Calculated properties

compound  system  theory  remark  result
Ca,O-codoped wurtzite Al0.75Sc0.25N with 4.17% of the cation sites occupied by Ca and 4.17% of the anion sites by O  zero external stress, single Al34Sc12Ca2N46O2 SQS cell, lowest-lying free (unconstrained) switching path found, 48-f.u. cell  r²SCAN+rVV10  -  volume per cation site (at the transition state) 23.08 Å³; c/a ratio (at the transition state) 1.523; calculated band gap (at the transition state) 3.3 eV
titanium-doped HfO2 in the polar Pca2_1 phase, Ti on 12.5% of cation sites  (001) epitaxial film, -2% biaxial strain, alloy modeled by one Hf28Ti4O64 SQS, polarization reversal of 32 formula units along the lowest path found without constraints  r²SCAN+rVV10  -  volume per cation site (at the transition state) 31.78 Å³; calculated band gap (at the transition state) 3.4 eV
Ba/Nb co-doped tetragonal ZrO2 (P42/nmc) with 6.25% Ba and 12.5% Nb on the cation sites  unstressed, disorder represented by a single Zr26Nb4Ba2O64 quasirandom cell  r²SCAN+rVV10  the tetragonal cell is distorted, and is tetragonal only on average  volume per cation site 35.18 Å³
carbon-substituted HfO2 in the antipolar orthorhombic Pbca structure (3.12% of anion sites substituted, compensating vacancies on 3.12% of oxygen sites)  variable-cell relaxation to zero stress, Hf32C2O60 supercell  r²SCAN+rVV10  -  volume per cation site 33.10 Å³
polar orthorhombic (Pca21) HfO2 with Be on 3.12% of the cation sites and compensating vacancies on 1.56% of the O sites  (001) film at -2% biaxial strain, one quasi-random Hf31BeO63 cell, lowest unconstrained path found for polarization reversal in 32 formula units  r²SCAN+rVV10  -  volume per cation site (at the transition state) 32.30 Å³; calculated band gap (at the transition state) 4.0 eV
Ge-doped rocksalt ZnO with Ge on 4.17% of cation sites and charge-compensating cation vacancies on 4.17%  unstressed, disorder represented by a single Zn44Ge2O48 quasirandom cell  r²SCAN+rVV10  -  volume per cation site 19.17 Å³
HfO2:Y (Pca2₁, 6.25% cation-site substitution, 1.56% of O sites vacant for charge balance)  on a (001) polar-phase template at +3% epitaxial strain, in its own energetically favored orientation, one Hf30Y2O63 quasirandom configuration  r²SCAN+rVV10  -  volume per cation site 34.65 Å³; mean in-plane stress (positive if tensile) 8.4 GPa
tin-doped HfO2 in the polar Pca2_1 phase, Sn on 6.25% of cation sites  uniform switching through the tetragonal structure, (111) film, ε_biax = 0%, one quasirandom Hf30Sn2O64 cell  r²SCAN+rVV10  -  volume per cation site (at the transition state) 33.36 Å³; calculated band gap (at the transition state) 4.8 eV